First-principles data

Within PET-OMat-S (machine-learned potential), MgCuZn2Se4 in I-42m, No. 121 is found to have an arithmetic mean of the Voigt and Reuss shear moduli of 15.50 GPa, a VRH-averaged elastic modulus E of 42.41 GPa, an elastic stiffness coefficient c11 of 65.48 GPa, an elastic stiffness coefficient c12 of 46.53 GPa, an elastic stiffness coefficient c13 of 47.23 GPa and an elastic stiffness coefficient c33 of 68.86 GPa.